DFT results

corundum-type Ga2O3 by G0W0 with spin-orbit coupling => calculated band-gap energy 5.22 eV; vs lab value: band gap 5.1 eV (α, corundum)
Ta8ZrBa7O16N8 (Pm) by r2SCAN meta-GGA => magnetization M 0.00 μB per atom